Within r2SCAN+rVV10 with HSE06 band edges, monolayer PbI$_2$ on a PtTe electrode (remark: this method failed a lab check: a barrier's change between two contacts, against spectra) is found to have a hole injection barrier of 2.023 eV. GaSb/In0.0625Al0.9375Sb on GaSb(110) was studied in HSE06+SOC, where its CBO (In$_{0.0625}$Al$_{0.9375}$Sb relative to GaSb) equals 0.387 eV, its VBO (GaSb relative to In$_{0.0625}$Al$_{0.9375}$Sb) equals 0.359 eV, its theoretical band gap E$_g$ of GaSb equals 0.593 eV and its theoretical band gap E$_g$ of In$_{0.0625}$Al$_{0.9375}$Sb equals 1.340 eV. Within HSE06+SOC, the In$_{0.375}$Ga$_{0.625}$As$_{0.5}$P$_{0.5}$/In$_{0.375}$Al$_{0.625}$As$_{0.8125}$P$_{0.1875}$ interface, coherently strained to (001)-oriented InP is found to have a CBO (In$_{0.375}$Al$_{0.625}$As$_{0.8125}$P$_{0.1875}$ relative to In$_{0.375}$Ga$_{0.625}$As$_{0.5}$P$_{0.5}$) of 0.483 eV, a VBO (In$_{0.375}$Ga$_{0.625}$As$_{0.5}$P$_{0.5}$ relative to In$_{0.375}$Al$_{0.625}$As$_{0.8125}$P$_{0.1875}$) of 0.264 eV, a theoretical band gap E$_g$ of In$_{0.375}$Ga$_{0.625}$As$_{0.5}$P$_{0.5}$ of 0.977 eV and a theoretical band gap E$_g$ of In$_{0.375}$Al$_{0.625}$As$_{0.8125}$P$_{0.1875}$ of 1.724 eV. Within r2SCAN+rVV10 with HSE06 band edges, Cmce P(010) on P4/ncc Sr3SiO5(101) is found to have a VBO (P relative to Sr$_3$SiO$_5$) of 2.76 eV and a CBO (P relative to Sr$_3$SiO$_5$) of -2.46 eV. Within r2SCAN+rVV10 with HSE06 band edges, Cmce BaSiN$_2$(010) covered by F$\bar{4}$3m AlP(110) is found to have a VBO (AlP relative to BaSiN$_2$) of -1.35 eV and a CBO (AlP relative to BaSiN$_2$) of -3.22 eV. R3m MoS$_2$(0001) covered by P2$_1$/c La$_2$Si$_2$O$_7$(011) was studied in r2SCAN+rVV10 with HSE06 band edges, where its VBO (La$_2$Si$_2$O$_7$ relative to MoS$_2$) equals -0.24 eV and its CBO (La$_2$Si$_2$O$_7$ relative to MoS$_2$) equals 5.30 eV. Pm$\bar{3}$m YPt$_3$(110) on a Fd$\bar{3}$m Gd$_2$Ti$_2$O$_7$(110) substrate was studied in r2SCAN+rVV10, where its minimum distance across the interface d$_{min}$ equals 2.10 angstrom and its dipole-induced potential shift at the interface equals 1.04 eV. Within r2SCAN+rVV10 with HSE06 band edges, monolayer arsenene on a Zn(0001) electrode (remark: this method failed a lab check: a barrier's change between two contacts, against spectra) is found to have an electron injection barrier of 0.625 eV and a hole injection barrier of 1.48 eV. Ti5Si3 on Si(001), with segregated La was studied in r2SCAN, where its areal energy density of the interface equals 0.66 J/m². Within r2SCAN+rVV10 with HSE06 band edges, R$\bar{3}$ ScCl$_3$(0001) covered by R$\bar{3}$m LaCuO$_2$(01$\bar{1}$2) is found to have a VBO (LaCuO$_2$ relative to ScCl$_3$) of 3.37 eV and a CBO (LaCuO$_2$ relative to ScCl$_3$) of 2.04 eV. Within r2SCAN+rVV10, Pnma CaSnO$_3$(100) on a R$\bar{3}$m RbSmO$_2$(10$\bar{1}$4) substrate is found to have a work per unit area to separate the interface into two free surfaces of 1.16 J/m², a minimum distance across the interface d$_{min}$ of 2.02 angstrom and a dipole-induced potential shift at the interface of 2.64 eV. Within r2SCAN+rVV10, Rh(001)/TaN(001) (rock salt type) is found to have an interface distance d$_{int}$ of 1.94 angstrom. the TiN(001)/Si(001) interface was studied in HSE06 (remark: an idealized interface; the same calculation in r2SCAN failed its lab check), where its Schottky barrier height for electrons, φ$_{Bn}$ equals 0.68 eV and its Schottky barrier height to p-type material, φ$_{Bp}$ equals 0.47 eV. P4/mmm FePt(001) on a Fm$\bar{3}$m Co$_2$FeAl(100) substrate was studied in r2SCAN+rVV10, where its work per unit area to separate the interface into two free surfaces equals 6.71 J/m², its minimum distance across the interface d$_{min}$ equals 2.41 angstrom and its Φ(FePt) − Φ(Co$_2$FeAl) equals 0.05 eV. the Si(110)/SrSi interface, with Cl segregated at the interface was studied in r2SCAN, where its areal energy density of the interface equals -0.33 J/m². R$\bar{3}$m Bi(0001) on an Amm2 BaTiO$_3$(010) substrate was studied in r2SCAN+rVV10 (remark: this method failed a lab check: work of separation), where its work per unit area to separate the interface into two free surfaces equals 0.36 J/m². Within r2SCAN+rVV10 with dielectric-dependent hybrid r2SCAN band edges, P$\bar{4}$m2 InGaSb$_2$(100) [zincblende (110)] covered by F$\bar{4}$3m CdTe(110) (remark: not checked against measurements) is found to have a VBO (CdTe relative to InGaSb$_2$) of -1.05 eV and a CBO (CdTe relative to InGaSb$_2$) of 0.51 eV. Within r2SCAN+rVV10, Pnma SrZrO$_3$(001) on a Pm$\bar{3}$m FeCo(110) substrate (remark: it rests on a soft mode; an idealized interface; this method failed its lab check) is found to have a reciprocal of the relaxed-ion interface capacitance per unit area of 0.0 m²/F and an added EOT (electronic + ionic response) of 0.0 angstrom. R$\bar{3}$m RbTmO$_2$(0001) covered by I4$_1$/amd ZrSiO$_4$(100) was studied in r2SCAN+rVV10 with HSE06 band edges (remark: 4f levels left out), where its VBO (ZrSiO$_4$ relative to RbTmO$_2$) equals -5.11 eV and its CBO (ZrSiO$_4$ relative to RbTmO$_2$) equals -3.74 eV. the Ag$_{0.5}$K$_{0.5}$NbO$_3$/LaScO$_3$ interface, coherently strained to (001)-oriented NdScO$_3$ was studied in a dielectric-dependent hybrid+SOC, where its VBO (Ag0.5K0.5NbO3 relative to LaScO3) equals 0.444 eV, its theoretical band gap E$_g$ of Ag0.5K0.5NbO3 equals 2.705 eV and its theoretical band gap E$_g$ of LaScO$_3$ equals 6.184 eV. the 4H-SiC(000$\bar{1}$)/Gd$_5$Si$_3$ interface was studied in r2SCAN, where its areal energy density of the interface equals 1.48 J/m². the Al$_{0.75}$In$_{0.25}$P/Ge interface, coherently strained to (110)-oriented MgS$_{0.9375}$Te$_{0.0625}$ was studied in HSE06+SOC (remark: this method failed a lab check: barrier for electrons), where its CBO (Ge relative to Al0.75In0.25P) equals -0.075 eV. R$\bar{3}$m PtCoO$_2$(0001) on a R$\bar{3}$m Ba$_3$V$_2$O$_8$(0001) substrate was studied in r2SCAN+rVV10, where its minimum distance across the interface d$_{min}$ equals 2.16 angstrom and its dipole-induced potential shift at the interface equals 4.57 eV. Pm$\bar{3}$m SrMg(100) on a P$\bar{4}$m2 Ga$_2$AsP(100) [zincblende (110)] substrate was studied in r2SCAN+rVV10, where its minimum distance across the interface d$_{min}$ equals 2.51 angstrom and its dipole-induced potential shift at the interface equals -1.15 eV.